Task: estimate the PBEsol result for La2Ir5Ni5 [Pmmm, No. 47].
Answer: density of states within about 0.4 eV of the Fermi level 0.953 states/eV per atom

Q: What does HSE06 give for a substitutional yttrium impurity at the hafnium site in Hf2Pt2AlSb [Fdd2, No. 43] (site fraction 1/8)?
A: The calculated widest gap near the Fermi level is 1.150 eV and the calculated gap between filled and empty levels is 0.000 eV.